{"compound": "monoclinic Sn2GeSi3N8", "space_group": "Pm", "system": "neutral nitrogen-site vacancy (site 7 of 8), pure-element reservoirs, 28-atom supercell", "method": "MACE-MPA-0 (machine-learned potential)", "formation enthalpy [eV]": 0.71}
{"compound": "NaTl-type lithium aluminide (110)", "system": "slab thickness = 20.2 Å", "method": "DFT (PBEsol)", "remark": "doubtful: it includes the strain energy of another functional's geometry", "surface energy σ [J m-2]": 0.81}
{"compound": "SrAg2", "space_group": "Imma", "system": "Hf substituting for Sr, 1 in 8", "method": "DFT (PBEsol)", "density of electronic states g(E) within roughly 0.4 eV on either side of the Fermi level [states/eV per atom]": 0.525}
{"compound": "orthorhombic CsYCdTe2Se", "space_group": "Cmcm", "method": "DFT (PBE)", "ρ_calc [g/cc]": 5.076, "average nearest-neighbor distance [Å]": 2.987, "unit cell dimension a [Å]": 4.489, "b-axis lattice constant [Å]": 17.00, "c-axis lattice parameter [Å]": 11.46, "average distance from Se to its 3 nearest neighbors [Å]": 2.821}
{"compound": "CuGaAl4O8", "space_group": "F-43m", "system": "Ge substituting for Al, 1 in 8", "method": "DFT-LDA", "unit cell dimension a [Å]": 8.088, "average distance from the dopant site to its 6 nearest neighbors [Å]": 2.014, "volume change per atom [%]": 2.887}
{"compound": "BiSbSe2Te", "system": "sheet", "method": "HSE06 hybrid DFT", "electron affinity (EA) [eV]": 4.73}
{"compound": "monoclinic AsGaSe2Te", "space_group": "Cm", "system": "nanosheet, 1 monolayer", "method": "HSE06 hybrid DFT", "calculated smallest direct gap [eV]": 0.330}
{"compound": "trigonal SnSi2Ge3", "space_group": "P3m1", "system": "bismuth atom occupying a tin lattice site, substitution level 1/4", "method": "r2SCAN meta-GGA", "density of electronic states g(E) within roughly 0.4 eV on either side of the Fermi level [states/eV per atom]": 0.151}